When InAl3P2Sb2 (space group No. 42) is calculated with DFT (LDA) (remark: doubtful: it includes the strain energy of another functional's geometry), the enthalpy of mixing ΔH_mix from the P-4m2 end members In2PSb and Al2PSb is -0.122 meV/atom.
When InAlPSb (space group No. 25) is calculated with DFT-PBEsol, the enthalpy of mixing ΔH_mix from the P-4m2 end members In2PSb and Al2PSb is 8.323 meV/atom.